First-principles data

The reaction O-H* + Ru(EtCp)2 → O-Ru(EtCp)* + EtCpH (Ru(EtCp)2 = bis(ethylcyclopentadienyl)ruthenium) at a full inhibitor layer of (tert-butyl)(dimethylamino)dimethylsilane (bound by SiMe2(tBu)(NMe2) + H* → SiC6H15* + C2H7N; 2.1 per nm²), less one molecule per cell, on amorphous SiO₂ with 4.1 OH/nm² (1.45 nm² periodic slab model) was studied in rev-vdW-DF2//r²SCAN+rVV10 (remark: not checked against measurements; a higher saddle may lie on the way; an unconfirmed saddle; one patch of a glass that a learned potential made; the slab has a lower form), where its transition-state energy (relative to the separated reactants) equals 1.55 eV and its activation barrier (from the adsorbed state) equals 2.35 eV.
Within ωB97M-V//r²SCAN+rVV10, the reaction O-H* + RuO4 → O-RuO3(OH)* on hydroxylated monoclinic HfO2(-111), with 2.3 terminal OH and 2.3 bridging OH per nm² (1.31 nm² cell) (remark: r2SCAN+rVV10 missed its lab check on barriers; a lower path may exist; its electronic state is in doubt; the reference surface relaxed to a lower form; the surface rearranged as it relaxed) is found to have a transition-state energy (relative to the separated reactants) of 0.20 eV.
Within rev-vdW-DF2//r²SCAN+rVV10, the reaction [C4H9S]* + Ru(dmpd)2 → dmpd* + [C4H9S]Ru(dmpd) (Ru(dmpd)2 = bis(2,4-dimethylpentadienyl)ruthenium) at a full inhibitor layer of butanethiol (bound by BuSH → C4H9S* + ½ H2; 6.1 per nm²) on clean (111) facet of Cu (1.48 nm² periodic slab model) (remark: not checked against measurements; a surface atom is drawn up, over an unknown barrier; an inhibitor lifts off the surface, over an unknown barrier; from a constrained structure, not a true saddle; includes a rearrangement of the surface) is found to have a transition-state energy (relative to the separated reactants) of 3.18 eV and an activation barrier (from the adsorbed state) of 3.56 eV.
The reaction Mo(CO)6 → Mo(CO)5* + CO* on clean CoSi₂(111) whose top three atomic planes are Si, Co and Si, in that order (1.10 nm² periodic slab model) was studied in r²SCAN+rVV10 (remark: this method missed its lab check on barriers; a higher saddle may lie on the way; other bonds change too), where its transition-state energy (relative to the separated reactants) equals -0.80 eV.
The reaction Ru(EtCp)* + H2 → RuH* + EtCpH on amorphous Ta2O5 with 4.7 OH per nm², carrying the product of O-H* + Ru(EtCp)(dmpd) → O-Ru(EtCp)* + Hdmpd (1.27 nm² cell) was studied in rev-vdW-DF2//r²SCAN+rVV10 (remark: not checked against measurements; from a constrained structure, not a true saddle; one patch of a glass that a learned potential made; the precursor's own reaction is doubtful; the slab has a lower form), where its transition-state energy (relative to the separated reactants) equals 0.40 eV.
Within r²SCAN+rVV10, the reaction CCTBA → C12H9Co2O6* + H* (by C-H scission; CCTBA = dicobalt hexacarbonyl tert-butylacetylene) at a full inhibitor layer of (dimethylamino)trimethylsilane (bound by SiMe3(NMe2) → SiC5H14N* + ½ H2; 1.9 per nm²), less one molecule per cell, on clean (0001) facet of Ru (1.57 nm² periodic slab model) (remark: not checked against measurements; an unconfirmed saddle) is found to have a transition-state energy (relative to the separated reactants) of -7.50 eV, an activation barrier (from the adsorbed state) of 0.17 eV and a shift of the transition-state energy by the inhibitor (inhibited less uninhibited surface, each at its best site) of -0.47 eV.
The reaction HfCp(OMe)3 → C8H13HfO3* + H* (by C-H scission; HfCp(OMe)3 = (cyclopentadienyl)trimethoxohafnium) at a full inhibitor layer of aniline (bound by aniline → C6H6N* + ½ H2; 2.7 per nm²), less one molecule per cell, on bare W(110) (1.48 nm² cell) was studied in rev-vdW-DF2//r²SCAN+rVV10 (remark: not checked against measurements; from a constrained structure, not a true saddle), where its transition-state energy (relative to the separated reactants) equals -0.84 eV and its shift of the transition-state energy by the inhibitor (inhibited less uninhibited surface, each at its best site) equals 1.83 eV.
The reaction Hf(NMe2)4 → C8H23HfN4* + H* (by C-H scission, on the surface's metal atoms; Hf(NMe2)4 = tetrakis(dimethylamido)hafnium) at a full inhibitor layer of bis(dimethylamino)dimethylsilane (bound by SiMe2(NMe2)2 → SiC4H12N* + C2H6N*; 1.3 per nm²), less one molecule per cell, on bare cubic TaN(100), distorted (1.54 nm² periodic slab model) was studied in optB88-vdW//r²SCAN+rVV10 (remark: not checked against measurements; its electronic state is in doubt; the ideal slab's distortion is peculiar to this cell), where its transition-state energy (relative to the separated reactants) equals -3.08 eV, its activation barrier (from the adsorbed state) equals 0.29 eV, its shift of the transition-state energy by the inhibitor (inhibited less uninhibited surface, each at its best site) equals -0.12 eV and its reaction energy (from the separated reactants to the adsorbed products) equals -3.82 eV.
The reaction [C7H5O2]* + Hf(NMe2)4 → NMe2* + [C7H5O2]Hf(NMe2)3 (Hf(NMe2)4 = tetrakis(dimethylamido)hafnium) at a full inhibitor layer of benzoic acid (bound by PhCOOH + NH2* → C7H5O2* + NH3; 4.3 per nm²), less one molecule per cell, on NH₂/NH-terminated amorphous Si₃N₄ (4.3 NH₂/nm², 4.3 NH/nm²) (1.16 nm² periodic slab model) was studied in rev-vdW-DF2//r²SCAN+rVV10 (remark: not checked against measurements; from a constrained structure, not a true saddle; its edge-sharing tetrahedra may be unusually reactive; one patch of a glass that a learned potential made; the slab has a lower form), where its transition-state energy (relative to the separated reactants) equals 3.92 eV and its activation barrier (from the adsorbed state) equals 4.58 eV.
Within rev-vdW-DF2//r²SCAN+rVV10, the reaction O-H* + Mo(cht)(CO)3 → O-Mo(CO)3(cht·H)* (Mo(cht)(CO)3 = tricarbonyl(cycloheptatriene)molybdenum) on hydroxylated monoclinic ZrO₂(-111) with 4.5 bridging OH nm⁻² (1.33 nm² periodic slab model) (remark: r2SCAN+rVV10 missed its lab check on barriers) is found to have a transition-state energy (relative to the separated reactants) of -0.20 eV and a largest barrier from a minimum on the path itself of 0.67 eV.
The reaction MoCl5 → MoCl4* + Cl* at a full inhibitor layer of (dimethylamino)trimethylsilane (bound by SiMe3(NMe2) + H* → SiC3H9* + C2H7N; 2.7 per nm²) on amorphous MoO₃ with 4.1 OH/nm² (model of the native oxide on Mo) (1.46 nm² periodic slab model) was studied in r²SCAN+rVV10 (remark: not checked against measurements; from a constrained structure, not a true saddle; may be too low, as electrons probably enter the slab's coarsely sampled conduction band; one patch of a glass that a learned potential made), where its transition-state energy (relative to the separated reactants) equals 0.36 eV, its activation barrier (from the adsorbed state) equals 1.07 eV and its shift of the transition-state energy by the inhibitor (inhibited less uninhibited surface, each at its best site) equals 1.13 eV.
Within r²SCAN+rVV10, the reaction Ru(acac)2(CO)2 → C12H13O6Ru* + H* (by C-H scission; Ru(acac)2(CO)2 = bis(acetylacetonato)dicarbonylruthenium) on clean (110) facet of Mo (1.54 nm² periodic slab model) (remark: this method missed its lab check on barriers; a lower path may exist) is found to have a transition-state energy (relative to the separated reactants) of -5.09 eV.